AlBNSb in P-6m2; PBE+D3(BJ); D_calc 4.469 g cm⁻³; avg. NN distance rNN 2.008 Å; unit cell dimension a 3.478 Å; lattice constant c 6.157 Å; mean bond length between the Sb site and its 3 nearest neighbours 2.008 Å
Fe4AsPCl2 in P4mm, AFM, alternating (100) planes; PBE+D3(BJ); D_calc 4.934 g cm⁻³; avg. NN distance rNN 2.247 Å
AsTaO4 in Cmmm; PBEsol; D_calc 7.376 g cm⁻³; avg. NN distance rNN 2.001 Å; unit cell dimension a 6.727 Å; lattice parameter b 6.898 Å; lattice constant c 3.104 Å; mean bond length between the As site and its 6 nearest neighbours 2.115 Å
niobium(III) nitride (NbN) in P63mc; r2SCAN; D_calc 6.808 g cm⁻³; avg. NN distance rNN 1.965 Å; unit cell dimension a 3.172 Å; lattice constant c 5.985 Å; shortest Nb nearest-neighbor distance 1.965 Å [experiment: NbN (phase not stated): density 8470 kg/m³]
full-Heusler VFe2Al, ε_biax = +2% in the (110) plane; PBE; D_calc 6.556 g cm⁻³; avg. NN distance rNN 2.470 Å; min. Fe–1NN distance 2.467 Å; distance from Fe to its farthest first-shell neighbor 2.531 Å; out-of-plane strain ε⊥ for the (110) orientation -1.267 %
Ca3Li3SbPAs in P-6; PBEsol; D_calc 3.204 g cm⁻³; avg. NN distance rNN 2.827 Å; unit cell dimension a 7.182 Å; lattice constant c 4.278 Å; mean bond length between the Li site and its 12 nearest neighbours 3.081 Å
Ta3WSi8 in Immm; PBE; D_calc 9.100 g cm⁻³; avg. NN distance rNN 2.666 Å; unit cell dimension a 4.625 Å; lattice parameter b 8.115 Å; lattice constant c 9.251 Å; mean bond length between the Ta site and its 10 nearest neighbours 2.689 Å
InGa2As3 in P63mc; PBEsol; D_calc 5.402 g cm⁻³; avg. NN distance rNN 2.485 Å; unit cell dimension a 4.090 Å; lattice constant c 20.33 Å; mean bond length between the As site and its 4 nearest neighbours 2.518 Å
titanium(III) nitride (TiN), +1% [001] uniaxial strain; LDA; D_calc 5.606 g cm⁻³; avg. NN distance rNN 2.084 Å; min. Ti–1NN distance 2.084 Å; distance from Ti to its farthest first-shell neighbor 2.109 Å; average strain perpendicular to the loading direction -0.181 % [experiment: unstrained TiN (cubic, Fm-3m): density 5.44 g/cm³ (theoretical (X-ray) density)]
Ca2CdZnO4 in Pm; PBE; D_calc 4.143 g cm⁻³; avg. NN distance rNN 2.123 Å; unit cell dimension a 5.624 Å; lattice parameter b 3.654 Å; lattice constant c 6.280 Å; conventional unit cell angle β 90.03 deg
InBN2 in P3m1; r2SCAN; D_calc 6.040 g cm⁻³; avg. NN distance rNN 1.705 Å; unit cell dimension a 3.068 Å; lattice constant c 5.181 Å; mean bond length between the B site and its 4 nearest neighbours 1.753 Å
SnH in P42/mmc; PBE; D_calc 5.791 g cm⁻³; avg. NN distance rNN 2.237 Å; unit cell dimension a 3.936 Å; lattice constant c 4.432 Å; mean bond length between the Sn site and its 4 nearest neighbours 2.258 Å